Calculated properties

r2SCAN meta-GGA predicts that Al2EuGe2 (space group P-3m1, #164) has an elastic shear modulus of 43.4 GPa and a Young's modulus E of 106 GPa.

r2SCAN meta-GGA predicts that AlZnRbF6 (space group Imma, #74) has an elastic shear modulus of 35 GPa and a Young's modulus E of 87 GPa.

r2SCAN meta-GGA predicts that TcKF6 (space group R-3, #148) has an elastic shear modulus of 11 GPa and a Young's modulus E of 28 GPa.

r2SCAN meta-GGA gives Ga3Ho (space group R-3m, #166) an elastic shear modulus of 47 GPa and a Young's modulus E of 118 GPa.

DFT (PBE) predicts that sodium tetrahydridogallate (space group Cmcm, #63) has an elastic shear modulus of 7 GPa and a Young's modulus E of 18 GPa.

r2SCAN meta-GGA gives Ti2CuAlB6 (space group Pmmm) (no spin) an elastic shear modulus of 166 GPa and a Young's modulus E of 397 GPa.

r2SCAN meta-GGA gives OsTh2Si3 (space group P6/mmm, #191) an elastic shear modulus of 77 GPa and a Young's modulus E of 194 GPa.

r²SCAN+rVV10 gives NaAlSi (space group P4/nmm) an elastic shear modulus of 29 GPa and a Young's modulus E of 71 GPa.

r²SCAN+rVV10 gives AuBiBaTe3 (space group Cmcm, #63) an elastic shear modulus of 20 GPa and a Young's modulus E of 52 GPa.

r2SCAN meta-GGA gives TaCoIr6 (space group Fm-3m) an elastic shear modulus of 197 GPa and a Young's modulus E of 493 GPa.

r2SCAN meta-GGA predicts that Pt2RhTa (space group Cmcm, #63) has an elastic shear modulus of 118 GPa and a Young's modulus E of 311 GPa.

r²SCAN+rVV10 predicts that thallium bismuth ditelluride (space group P-3m1, #164) has an elastic shear modulus of 17 GPa and a Young's modulus E of 43 GPa.

r²SCAN+rVV10 predicts that TiHg2Se2 (space group P-3m1, #164) has an elastic shear modulus of 15 GPa and a Young's modulus E of 39 GPa.

r²SCAN+rVV10 predicts that HgTl3Br5 (space group I4/mcm, #140) has an elastic shear modulus of 8 GPa and a Young's modulus E of 22 GPa.

r²SCAN+rVV10 gives hafnium carbodiimide (space group P2/m, #10) an elastic shear modulus of 31 GPa and a Young's modulus E of 79 GPa.

r²SCAN+rVV10 predicts that CdCaNa2Sb2 (space group Pmc21, #26) has an elastic shear modulus of 19 GPa and a Young's modulus E of 47 GPa.

r²SCAN+rVV10 predicts that Tl3WO3F3 (space group Pc) has an elastic shear modulus of 7 GPa and a Young's modulus E of 20 GPa.

DFT (PBE) gives In3Mg (space group P4/mmm, #123) an elastic shear modulus of 8 GPa and a Young's modulus E of 22 GPa.

r2SCAN meta-GGA predicts that GaZnNi2 (space group Fm-3m, #225) (non-spin-polarized) has an elastic shear modulus of 41 GPa and a Young's modulus E of 115 GPa.

DFT (PBE) gives VMg2B6 (space group P6/mmm, #191) an elastic shear modulus of 172 GPa and a Young's modulus E of 394 GPa.

r2SCAN meta-GGA predicts that CdTlI2Cl (space group Cmcm, #63) (non-spin-polarized) has an elastic shear modulus of 10 GPa and a Young's modulus E of 26 GPa.

r2SCAN meta-GGA gives RhLiSi (space group Pnma, #62) (non-spin-polarized) an elastic shear modulus of 57 GPa and a Young's modulus E of 147 GPa.

r2SCAN meta-GGA gives Ir2Gd (space group Fd-3m, #227) an elastic shear modulus of 88 GPa and a Young's modulus E of 232 GPa.

r2SCAN meta-GGA predicts that Be7NiB2 (space group I4/mmm, #139) has an elastic shear modulus of 107 GPa and a Young's modulus E of 260 GPa.

r²SCAN+U predicts that Cr2MnNiO6 (space group R3, #146) has an elastic shear modulus of 121 GPa and a Young's modulus E of 309 GPa.

r2SCAN meta-GGA predicts that pyrite-type osmium diselenide has an elastic shear modulus of 118 GPa and a Young's modulus E of 289 GPa.

r2SCAN meta-GGA gives Mn2YB2 (space group I4/mmm, #139) an elastic shear modulus of 106.4 GPa and a Young's modulus E of 247 GPa.

DFT (PBE) predicts that BeCu2BS4 (space group I-4, #82) has an elastic shear modulus of 44 GPa and a Young's modulus E of 114 GPa.

DFT (PBE) gives CeB4C2 (space group I4/mmm, #139) an elastic shear modulus of 189.1 GPa and a Young's modulus E of 446 GPa.

r2SCAN meta-GGA gives CdBaAsF (space group P4/nmm, #129) an elastic shear modulus of 28 GPa and a Young's modulus E of 70 GPa.

DFT (PBE) gives wolfram an elastic shear modulus of 150 GPa and a Young's modulus E of 387 GPa. Experimentally, W (Im-3m) has a shear modulus of 160 GPa (isotropic-solid value) and a Young's modulus of 411 GPa (isotropic).

r2SCAN meta-GGA gives PbPdCa (space group P-62m, #189) an elastic shear modulus of 24 GPa and a Young's modulus E of 65 GPa.